Task: estimate the DD-r2SCANH result for monoclinic MgP4 (magnesium tetraphosphide) in P2_1/c, #14.
Answer: theoretical Eg 1.29 eV

Task: estimate the DFT (r2SCAN) result for hexagonal AlZnY in P6_3/mmc, #194.
Answer: B0 76 GPa

Task: estimate the DFT (r2SCAN) result for monoclinic CrBaSe3 in P2_1, #4 (remark: the magnetic order is undecided).
Answer: maximum local magnetic moment 2.91 μ_B, magnetization 0.25 T and FM stabilisation energy against the most favourable competing order 0.0 meV per magnetic atom

Q: What does DFT-PBE give for cubic MoNaK2F6 in Fm-3m, #225?
A: The density is 3.19 g/cm³, the formation energy with respect to competing phases is 6 meV per atom and the crystal binding energy relative to isolated atoms is 4.24 eV atom⁻¹.
In the lab, it shows a density of 3.2 g/cm³ (elpasolite, powder).

Task: estimate the DFT (r2SCAN) result for rhombohedral In3Tl3Se2S4 in R-3m, #166.
Answer: ΔHf -0.68 eV atom⁻¹

Task: estimate the DFT (r2SCAN) result for rhombohedral V2GdFrO7 in R3m, #160 (remark: the magnetic order is undecided).
Answer: maximum local magnetic moment 6.85 μ_B, magnetization 0.36 T and FM stabilisation energy against the most favourable competing order 0.0 meV per magnetic atom

Task: estimate the DFT (r2SCAN) result for CsTl2F7 in I4/mmm.
Answer: density 7.11 g/cm³, formation energy with respect to competing phases 107 meV per atom and crystal binding energy relative to isolated atoms 3.26 eV atom⁻¹

Q: What does DFT-PBE give for tetragonal Co2CaB2 in I4/mmm, #139?
A: The density is 4.74 g/cm³, the formation energy with respect to competing phases is -35 meV per atom, the crystal binding energy relative to isolated atoms is 5.28 eV atom⁻¹ and the total density of states (TDOS) at EF is 0.18 per eV per atom.

Q: What does DFT (r2SCAN) give for monoclinic NiNa5S4 in P2_1/m, #11?
A: The theoretical minimum direct band gap is 0.85 eV.

Task: estimate the DFT (r2SCAN) result for hexagonal TaHgS2 in P6_3/mmc, #194.
Answer: magnetization M 0.00 μ_B/atom

Task: estimate the r2SCAN+U result for orthorhombic FeNaOF2 in Pna2_1, #33.
Answer: density 3.86 g/cm³ and formation energy with respect to competing phases 83 meV per atom

Q: What does hybrid DFT (HSE06) give for rhombohedral BaC2 (barium carbide) in R-3m, #166 (NSP calculation)?
A: The volume per atom is 23.7 Å³/atom.

Task: estimate the r2SCAN+U result for orthorhombic VCrY2O8 in F222, #22.
Answer: ΔHf -3.01 eV atom⁻¹

Q: What does r2SCAN with independent particles and HSE06's gap, at long wavelengths give for monoclinic GePO2F5 in C2, #5 (gap: HSE06, wavelength: 589, thickness: 500)?
A: The n(0) (IPA) is 1.41 and the static birefringence Δn (IPA) is 0.035.

Task: estimate the DFT (r2SCAN) result for HfTa4C5 in P63/mmc.
Answer: density 13.94 g/cm³, formation energy with respect to competing phases 25 meV per atom, crystal binding energy relative to isolated atoms 8.39 eV atom⁻¹ and total density of states (TDOS) at EF 0.22 per eV per atom

Task: estimate the r2SCAN+rVV10 result for rhombohedral BiLiTe2 in R-3m, #166.
Answer: volume per atom 29.4 Å³/atom

Q: What does DFT (r2SCAN) give for RuTeSe in P2/m?
A: The magnetization M is 0.00 μ_B/atom.

Q: What does DFT (r2SCAN) give for rhombohedral Cd3CuRbS4 in R3m, #160?
A: The magnetization M is 0.00 μ_B/atom.

Task: estimate the DFT (r2SCAN) result for TlCuZrS3 in Cmcm.
Answer: density 5.81 g/cm³, formation energy with respect to competing phases -29 meV per atom and crystal binding energy relative to isolated atoms 4.60 eV atom⁻¹

Q: What does DFT (r2SCAN) give for trigonal NaTe3 in P-3c1, #165?
A: The magnetization M is 0.00 μ_B/atom.

Q: What does DFT (r2SCAN) give for 1T-LiTiS2 in P-3m1 (no spin)?
A: The ΔHf is -1.63 eV atom⁻¹.

Q: What does DFT (r2SCAN) give for rhombohedral ordered K0.5Li0.5FeO2 in R3, #146?
A: The ΔHf is -1.83 eV atom⁻¹.

Task: estimate the r2SCAN+rVV10 result for alpha-AgSbS2 in C2/c.
Answer: magnetization M 0.00 μ_B/atom

Task: estimate the hybrid DFT (HSE06) result for monoclinic Cs3BP2 in C2/c, #15.
Answer: theoretical Eg 2.42 eV

Q: What does DFT (r2SCAN) give for monoclinic BiBaAs2 in C2/m, #12?
A: The density is 6.58 g/cm³, the formation energy with respect to competing phases is 32 meV per atom, the crystal binding energy relative to isolated atoms is 3.22 eV atom⁻¹ and the total density of states (TDOS) at EF is 0.10 per eV per atom.

Task: estimate the r2SCAN+rVV10 result for orthorhombic Ba3Li4Sb4 in Immm, #71.
Answer: density 4.90 g/cm³, formation energy with respect to competing phases -13 meV per atom and crystal binding energy relative to isolated atoms 3.29 eV atom⁻¹

Task: estimate the DFT (r2SCAN) result for tetragonal AlLa3 in I-4, #82.
Answer: magnetization M 0.09 μ_B/atom

Task: estimate the DFT (r2SCAN) result for cubic Al2RhLi in Fm-3m, #225.
Answer: B0 130 GPa

Q: What does r2SCAN+U+rVV10 give for Cs2MoBr2Cl4 in I4/mmm?
A: The maximum local magnetic moment is 1.44 μ_B, the magnetization is 0.00 T and the FM stabilisation energy against the most favourable competing order is -3 meV per magnetic atom.

Q: What does DFT (r2SCAN) give for trigonal ThMnN2 in P3_121, #152?
A: The formation energy with respect to competing phases is 162 meV per atom.

Q: What does r2SCAN+U give for monoclinic Mo3CoK2O11 in C2/c, #15?
A: The magnetization M is 0.00 μ_B/atom.

Task: estimate the r2SCANh result for tetragonal Mg2SbN3 in P4_2/mnm, #136.
Answer: theoretical minimum direct band gap 2.71 eV and density 4.21 g/cm³